Simulation summary

Crystal & Space group & Case & experiment & Method & Remark & Total magnetic moment per atom [μB/atom] \\
\hline
CsErSe4 & P4/nbm & +1.6% uniaxial strain along [001], other dimensions held & - & PBEsol & not the ground state & 0.45 \\
Mo2RhPtAl4 & R-3m & at 12 GPa & - & PBEsol & doubtful & 0.01 \\
CaNi3Cr4O12 & Im-3, no. 204 & - & - & r2SCAN & - & 0.70 \\
Fe2Co3Ni3 & P4mm, no. 99 & - & - & PBEsol & - & 1.49 \\
TiIrBr6 & C2 & - & - & PBE+D3(BJ) & - & 0.12 \\
NbMnC & I-4m2, no. 119 & - & - & PBEsol & - & 0.66 \\
LaCrO3 & Pm-3m & - & - & HSE06 & not the ground state & 0.60 \\
CaCu5-type LaCo5 & P6/mmm & +1% biaxial strain in the (0001) plane & unstrained LaCo5 (CaCu5 type, P6/mmm): saturation moment per atom 1.18 μB & PBE & - & 1.15 \\
MnCoNi6 & Pmm2 & +4.5% uniaxial strain along [001] & - & AM05 & - & 1.10 \\
CoZn & P6/mmm, no. 191 & antiferromagnetic order between adjacent (0001) planes & - & PBEsol & - & 0.00 \\
Ba6IrMn5O18 & P3m1, no. 156 & - & - & r2SCAN & - & 0.65 \\
Mn2RuPt & P4/mmm & at 2 GPa & - & vdW-DF-cx & - & 1.88 \\
MnIrIn2 & Fm-3m, no. 225 & P = 3 GPa & - & LDA & - & 0.92 \\
WMoRuCo & Pmmm, no. 47 & fixed NbMoRuCo cell & - & TPSS & - & 0.00 \\
Mn6MoO12 & R-3, no. 148 & - & - & r2SCAN & - & 1.26 \\
Ba2OsAlO6 & Fm-3m, no. 225 & - & - & PBEsol & not the ground state & 0.26 \\
Li6CoAs2 & P-62m, no. 189 & - & - & LDA & - & 0.09 \\
Cu4CoPtNi2 & P4/mmm, no. 123 & - & - & WC & - & 0.32 \\
VSnSe4 & - & sheet, -1% uniaxial strain in its plane, at right angles to a shortest lattice vector & - & PBEsol & doubtful & 0.14 \\
Heusler TiCo2Sn & Fm-3m, no. 225 & - & saturation moment per atom 0.49 μB (full Heusler) & PBE & - & 0.50 \\
Nb2MnSi6 & C222, no. 21 & biaxially strained by +3% in the (001) plane, cell otherwise fixed & - & LDA & - & 0.10 \\
rutile-type manganese(II) fluoride & - & - & - & PBE & not the ground state & 1.67 \\
Fe2Co2PtNi & P4mm, no. 99 & - & - & PBEsol & - & 1.66 \\
GdMnSi2 & I41/amd, no. 141 & - & - & PBE+U & - & 1.26 \\